Computed values

crystal & case & functional & remark & adsorption energy (negative if bound) [eV] \\
\hline
Rh(CH₂CHCH₂)(CO)₂ adsorbed on Rh(211) with an O precoverage of 7.5 nm⁻² & 1.07 nm² cell & r2SCAN+rVV10//rev-vdW-DF2 & the same calculation in rev-vdW-DF2 missed its lab check on clean surfaces; the layer rearranges into a higher form than its reference, and a lower one may exist; the slab's lower magnetic state isn't used & -3.00 \\